Simulation summary

| compound | case | method | remark | ionization potential [eV] |
|---|---|---|---|---|
| ordered GeS0.5Se0.5 | atomically thin sheet, -2% biaxial strain in its plane | DFT (PBEsol) | - | 4.06 |
| BiSb5Se3Te6 | atomically thin sheet, +1.5% uniaxial strain along a shortest lattice vector | DFT (PBEsol) | - | 5.05 |
| ZrSSe | sheet | HSE06 hybrid DFT | doubtful | 6.33 |
| PTeAsSe2 | atomically thin sheet | DFT (PBE) | doubtful | 4.63 |
| ordered Hf0.5Ti0.5S3 | atomically thin sheet, +1% biaxial strain in its plane | DFT (PBE) | doubtful | 5.80 |
| Sb2Te3 | atomically thin sheet, +2% uniaxial strain in its plane, at right angles to a shortest lattice vector | DFT-LDA | - | 5.03 |
| BiInSb2Te6 | atomically thin sheet, -1.2% biaxial strain in its plane | DFT (PBEsol) | doubtful | 4.85 |
| PbTiCl3I3 | atomically thin sheet, -1.6% biaxial strain in its plane | HSEsol | - | 6.95 |
| GaSe | atomically thin sheet, -2% biaxial strain in its plane | HSE06@PBE | - | 6.42 |
| GeSb2SeTe3 | sheet, -1% uniaxial strain along a shortest lattice vector | DFT-LDA | doubtful: the k-points may have missed a band edge, or a crossing of bands | 5.20 |
| GeSiCS | atomically thin sheet | DFT (PBEsol) | doubtful | 3.83 |
| HfSeS | atomically thin sheet | HSE06@PBE | - | 6.12 |